DFT results

With r2SCAN with semicore states, we obtain for an O atom (bonded to 1 In and 1 Ga at 1.80 to 2.01 Å) in amorphous InGaZnO$_4$ with a low mass density of 5.53 g cm⁻³ (pristine, quenched model 4) (remark: such values missed their lab check; a learned potential made the glass) a C_Q(¹⁷O) of 5.59 MHz.